{"formula": "La3IrNi2Pb3", "sg": "P-62m, #189", "case": "-2.25% biaxial strain in the (0001) plane", "xc": "r²SCAN-L", "theoretical band-gap energy [eV]": 0.00}
{"formula": "CTe2", "sg": "P42/mnm, #136", "xc": "M06-SX", "theoretical band-gap energy [eV]": 1.80}
{"formula": "NaCl3", "sg": "R-3m, #166", "xc": "vdW-DF-cx", "theoretical band-gap energy [eV]": 1.92}
{"formula": "GaSF", "sg": "P3m1", "case": "at 1 GPa", "xc": "AK13", "theoretical band-gap energy [eV]": 4.58}
{"formula": "CsNa2Bi", "sg": "R-3m, #166", "xc": "HSEsol", "theoretical band-gap energy [eV]": 0.41}
{"formula": "ordered Ga0.5Al0.5P0.5As0.5", "sg": "Pmm2, #25", "case": "-2% biaxial strain in the (001) plane", "xc": "evGW@r²SCAN", "theoretical band-gap energy [eV]": 1.83}
{"formula": "TiRh", "sg": "P4/mmm", "case": "+4.5% shear strain between [100] and [001]", "xc": "HSE12s", "theoretical band-gap energy [eV]": 0.00, "experiment": "unstrained TiRh (phase not stated): band gap = 0 eV (a metal, no gap)"}
{"formula": "Cs4AuH3", "sg": "Fmmm, #69", "xc": "r²SCAN50", "theoretical band-gap energy [eV]": 4.55}
{"formula": "MnTiF6", "sg": "P-1, #2", "xc": "HSE12s", "theoretical band-gap energy [eV]": 4.27}
{"formula": "MnFe2Ni", "sg": "P4/mmm, #123", "case": "+1.6% biaxial strain in the (001) plane, other dimensions held", "xc": "HSE", "theoretical band-gap energy [eV]": 0.00}
{"formula": "MgTl2CdF6", "sg": "P4/mmm", "case": "at 3 GPa", "xc": "vdW-DF-cx", "theoretical band-gap energy [eV]": 3.62}
{"formula": "C18H4F4N4S4", "sg": "P-1, #2", "case": "at 3 GPa", "xc": "rVV10", "theoretical band-gap energy [eV]": 0.87}
{"formula": "Al3B4N7", "sg": "R3m, #160", "case": "-0.5% uniaxial strain along [11-20]", "xc": "GGA-PBEsol", "theoretical band-gap energy [eV]": 2.84}
{"formula": "NbCr3C4", "sg": "Fmm2", "xc": "r²SCAN", "theoretical band-gap energy [eV]": 0.00}
{"formula": "C2N4O4Se3", "sg": "C2/c", "xc": "DD-r²SCANH", "theoretical band-gap energy [eV]": 2.63}
{"formula": "TiV2Mo", "sg": "Fm-3m, #225", "xc": "HSE", "theoretical band-gap energy [eV]": 0.00}
{"formula": "Nb3W3Mo2", "sg": "Cmm2, #35", "case": "+3% uniaxial strain along [100], other dimensions held", "xc": "GGA-PBEsol", "theoretical band-gap energy [eV]": 0.00}
{"formula": "V6MnCo", "sg": "Pm-3", "xc": "BEEF-vdW", "theoretical band-gap energy [eV]": 0.00}
{"formula": "Sn2Ta2O7", "sg": "C2/m, #12", "xc": "HSEsol", "theoretical band-gap energy [eV]": 2.57}
{"formula": "TiMn2Fe5", "sg": "I4/mmm, #139", "case": "at 5 GPa", "xc": "PBEsol+DMFT", "theoretical band-gap energy [eV]": 0.00}
{"formula": "MgSc2SnO6", "sg": "P-6m2", "xc": "HSE", "theoretical band-gap energy [eV]": 2.66}
{"formula": "delta-Al3Ni2", "xc": "rMS-RPBEl", "theoretical band-gap energy [eV]": 0.00}
{"formula": "ZnSnO2", "sg": "Imma, #74", "xc": "GW (G0W0@HSE06)", "theoretical band-gap energy [eV]": 2.83}
{"formula": "SrPtIn6", "sg": "P4/mmm, #123", "xc": "r²SCAN", "theoretical band-gap energy [eV]": 0.00}
{"formula": "γ-MoC", "sg": "P-6m2, #187", "case": "+0.75% biaxial strain in the (0001) plane", "xc": "SCAN", "theoretical band-gap energy [eV]": 0.00, "experiment": "unstrained MoC (NaCl type, Fm-3m): band gap = 0 eV (a metal, no gap)"}
{"formula": "Pb4Ge7C5", "sg": "Pm, #6", "case": "at 10 GPa", "xc": "HSE", "theoretical band-gap energy [eV]": 0.00}
{"formula": "CaBi2TiO6", "sg": "R3, #146", "case": "at 8 GPa", "xc": "HSE", "theoretical band-gap energy [eV]": 4.04}
{"formula": "NiB", "sg": "Cmcm, #63", "xc": "HSE", "theoretical band-gap energy [eV]": 0.00, "experiment": "band gap = 0 eV (metallic, no gap)"}
{"formula": "Sr3Mg2P4", "sg": "C2/m, #12", "xc": "HSE", "theoretical band-gap energy [eV]": 0.50}
{"formula": "PbCd2ZnSe4", "sg": "P1, #1", "case": "P1 order with 58% unlike pairs", "xc": "r²SCAN", "theoretical band-gap energy [eV]": 1.26}
{"formula": "Mg2PdH4", "sg": "I4/mmm, #139", "xc": "rSCAN", "theoretical band-gap energy [eV]": 0.00}
{"formula": "La4FeCuCo2Ge8", "sg": "Cm", "xc": "HSE", "theoretical band-gap energy [eV]": 0.00}